Within DFT (r2SCAN), FeCoSnSi3 (space group C2) is found to have a D(E) averaged from about 0.4 eV below to about 0.4 eV above EF of 0.578 states/eV per atom, a highest Γ-point phonon frequency of the simulation cell of 366.7 cm^-1 and a mixing energy relative to FeCoSn4 and FeCoSi4 in the I422 structure of 154.6 meV atom⁻¹.
Within DFT (r2SCAN), orthorhombic TaNb2Au6In3 (space group Cmmm, #65) is found to have a D(E) averaged from about 0.4 eV below to about 0.4 eV above EF of 0.423 states/eV per atom.
Within hybrid DFT (HSE06), monoclinic FeCo2Ni5 (space group P2/m, #10) is found to have a D(E) averaged from about 0.4 eV below to about 0.4 eV above EF of 0.330 states/eV per atom, a spin polarization near the Fermi level of -34.79 %, a largest on-site spin moment of 3.373 Bohr magnetons and a mixing energy relative to Co3Ni5 and Fe3Ni5 in the P2/m structure of -31.77 meV atom⁻¹.
Within SOGGA, orthorhombic CoRh2Ni3Zn6 (space group Immm, #71) is found to have a D(E) averaged from about 0.4 eV below to about 0.4 eV above EF of 0.581 states/eV per atom and a mixing energy relative to RhNiZn2 and CoNiZn2 in the Fm-3m structure of 3.081 meV atom⁻¹.
Within DFT (r2SCAN), tetragonal TaNb3Cr8 (space group P-4m2, #115) is found to have a D(E) averaged from about 0.4 eV below to about 0.4 eV above EF of 1.008 states/eV per atom, a highest Γ-point phonon frequency of the simulation cell of 410.7 cm^-1 and a mixing energy relative to TaCr2 and NbCr2 in the Fd-3m structure of -0.057 meV atom⁻¹.
monoclinic Sc6P3TeSe2 (space group C2/m, #12) was studied in r2SCAN+D3(BJ), where its D(E) averaged from about 0.4 eV below to about 0.4 eV above EF equals 0.393 states/eV per atom.
tetragonal NbPt (space group P4/mmm, #123) was studied in r2SCAN+SOC, where its D(E) averaged from about 0.4 eV below to about 0.4 eV above EF equals 0.578 states/eV per atom.
Within HSEsol, orthorhombic SnCSi6 (space group Pmm2, #25) is found to have a D(E) averaged from about 0.4 eV below to about 0.4 eV above EF of 0.076 states/eV per atom, a Hill shear modulus of 65.17 GPa, a Young's modulus (Voigt–Reuss–Hill average) of 160.8 GPa, a highest Γ-point phonon frequency of the simulation cell of 681.3 cm^-1, a mixing energy relative to SnSi3 and CSi3 in the Pmmn structure of 144.9 meV atom⁻¹ and an isotropic Poisson ratio (VRH) of 0.234.
hexagonal Nb3GaC2 (space group P63/mmc, #194) was studied in rVV10, where its D(E) averaged from about 0.4 eV below to about 0.4 eV above EF equals 0.323 states/eV per atom.
V2AlZn2 (space group P1) was studied in HISS, where its D(E) averaged from about 0.4 eV below to about 0.4 eV above EF equals 0.262 states/eV per atom.
Within SCAN, orthorhombic WReSSe3 (space group Pmn21, #31) is found to have a D(E) averaged from about 0.4 eV below to about 0.4 eV above EF of 0.355 states/eV per atom.
Within HISS+SOC, monoclinic Hf2Zr2Co4ZnCd (space group C2, #5) is found to have a D(E) averaged from about 0.4 eV below to about 0.4 eV above EF of 0.376 states/eV per atom and a mixing energy relative to HfZrCo2Zn and HfZrCo2Cd in the Imm2 structure of -6.130 meV atom⁻¹.